First-principles data

- ZnCaF4 (I4_1/amd, No. 141): r2SCAN meta-GGA unsigned quadrupole coupling constant (QCC) of Zn 17.6 MHz, highest Zn NQR frequency 5.27 MHz, Vzz at the F nucleus 6.76 ×10²¹ V/m², quadrupole asymmetry parameter for fluorine 0.33
- CdBiNaO4 (Imma, No. 74): r2SCAN meta-GGA unsigned quadrupole coupling constant (QCC) of Bi 399 MHz, highest Bi NQR frequency 64.0 MHz, Vzz at the Cd nucleus 11.2 ×10²¹ V/m², quadrupole asymmetry parameter for cadmium 0.61